Computed values

| crystal | symmetry | case | theory | ΔE_sub [eV] |
|---|---|---|---|---|
| TeSe5 | P1, #1 | Bi(Se) center (site 1 of 5), 1 in 25 | DFT (r2SCAN) | 0.16 |